First-principles data

Compound & Symmetry & Case & Theory & Surface formation energy [J m-2] \\
\hline
Ti4MoC5 & P63/mmc & (10-10) surface & DFT-r2SCAN & 3.16 \\
monoclinic sodium nickel oxide(10$\bar{1}$) surface & - & - & DFT-r2SCAN & 0.49 \\
Re$_{3}$Fe$_{13}$(100) surface & Amm2, #38 & - & DFT-r2SCAN & 2.71 \\
Y2AgS & Cmcm & (101) surface & DFT-r2SCAN & 0.87 \\
Ta3Sb & Pm-3n & (100) surface & r2SCAN+rVV10 & 2.67 \\
Ga$_{7}$Ti(BF$_{4}$)$_{8}$(100) surface & P1, #1 & - & DFT-r2SCAN & 0.11 \\
Ca$_{2}$Pt$_{7}$AlAs$_{3}$(116) surface & I$\bar{4}$m2, #119 & - & DFT-r2SCAN & 1.04 \\
LiNi2P2 & I4/mmm & (001) surface, no spin & DFT-r2SCAN & 1.02 \\
Nb$_{5}$GaSn$_{2}$(101) surface & I4/mcm, #140 & - & DFT-r2SCAN & 1.88 \\
Tl2Hg5Te8 & I-4m2 & (112) surface & r2SCAN+rVV10 & 0.29 \\
Ag7Cr8Hf8SnS32 & Fmm2 & (111) surface & DFT-r2SCAN & 0.68 \\
Co$_{6}$Si$_{2}$B(10$\bar{1}$0) surface & P$\bar{6}$2m, #189 & - & DFT-r2SCAN & 2.16 \\
Ru$_{2}$IrO$_{6}$(11$\bar{2}$1) surface & P321, #150 & - & DFT-r2SCAN & 1.48 \\
Li$_{4}$Mo$_{3}$O$_{8}$(100) surface & C2, #5 & - & r2SCAN+U+rVV10 & 1.01 \\
Zr$_{2}$Se(10$\bar{1}$0) surface & P6$_{3}$/mmc, #194 & - & r2SCAN+rVV10 & 1.73 \\
Li$_{2}$CaHfF$_{8}$(101) surface & I$\bar{4}$, #82 & - & DFT-r2SCAN & 0.68 \\
half-Heusler TiNiSn & F-43m & (100) surface, no spin & r2SCAN+rVV10 & 2.28 \\
Ir$_{3}$Sn$_{4}$(201) surface & Pnma, #62 & - & DFT-r2SCAN & 1.12 \\
RaAg2GeS4 & I-42m & (101) surface & DFT-r2SCAN & 0.47 \\
CsCl-type LaZn(110) surface & Pm$\bar{3}$m, #221 & - & r2SCAN+rVV10 & 0.97 \\
Pt$_{6}$CuGa(211) surface & Fm$\bar{3}$m, #225 & - & DFT-r2SCAN & 1.77 \\
NbZn$_{3}$Ga$_{3}$(10$\bar{1}$1) surface & R$\bar{3}$m, #166 & - & DFT-r2SCAN & 1.19 \\
carbon disulfide (CS$_{2}$) & Cmce, #64 & (203) surface & r2SCAN+rVV10 & 0.11 \\
Na3AuSe2 & R-3c & (01-12) surface & r2SCAN+rVV10 & 0.46 \\